Computed values

1. Cl6CrTl2V in #12: DFT-r2SCAN net spin moment 0.00 μ_B/atom
2. Al4Mg3N10Si3 in #1: DFT-r2SCAN density 3.19 g cm⁻³, decomposition energy ΔEd (compound minus competing phases) 29 meV per atom, atomisation energy per atom 5.51 eV per atom
3. BaInSi in P3m1: DFT-PBE density 4.99 g cm⁻³, decomposition energy ΔEd (compound minus competing phases) 85 meV per atom, atomisation energy per atom 3.28 eV per atom, D(EF) 0.52 per eV per atom
4. B5FeMn2W2 in #63: DFT-r2SCAN maximum atomic magnetic moment μ_max 2.61 Bohr magnetons, Js 0.92 T, Fermi-level spin polarization magnitude 18 %, E(lowest non-FM order) − E(FM) 10.5 meV per magnetic atom
5. FeInS3 in Cmcm: DFT-r2SCAN volume per atom 20.4 Å³ per atom
6. RbKPb2S3 in P-1: r2SCAN+rVV10 bulk modulus B0 20 GPa
7. MgV2Rh4Pd5 in P4/mmm: DFT-r2SCAN formation energy per atom -0.38 eV per atom
8. NiS3 in P1: DFT-PBE formation energy per atom -0.19 eV per atom